compound  case  functional  remark  result
decomposition of surface-bound CH3 to surface-bound CH2 and hydrogen adatom on Co(0001)  -  r2SCAN+rVV10//rev-vdW-DF2  not checked against measurements  ΔE of reaction with adsorbates at infinite separation 0.29 eV
beta-Ga2O3  V_{O}–V_{O} center, on the O site with 3 Ga neighbours at a mean 1.87 Å and the O site with 3 Ga neighbours at a mean 1.87 Å, net spin 1 μB at charge +1 and 0 μB at charge 0, in a metastable form at charge +1  HSE06 + one-dimensional multiphonon theory  one charge is never the lowest (negative U); the carrier changes its orbital on the way; the host also self-traps holes; from an extrapolated curve; depends on where the coupling is taken; such values missed their lab check badly, and real capture can be far faster  direct MPE hole capture cross section at 300 K (initial charge 0) 1.2e-16 cm²; direct MPE hole capture cross section at 150 K (initial charge 0) 8.5e-17 cm²; direct MPE hole capture cross section at 450 K (initial charge 0) 1.7e-16 cm²; direct multiphonon hole capture coefficient at 300 K for the defect in charge state 0 7.2e-10 cm³/s; Ea of the hole-capture cross-section σp(T) around 300 K (initial charge state q = 0) 0.02 eV